First-principles data

r²SCAN gives an excess fluorine atom in a-W4N (average over simulation cells) (remark: not checked against measurements; a most stable site has a host atom moved to another place, and a lower one may have been missed; the glass itself settled at a site, which makes this unsure; a cell of the glass isn't fully settled; a learned potential made the glass) a zero-point correction to the solution energy at the most stable site (from F2 gas) of 0.03 eV.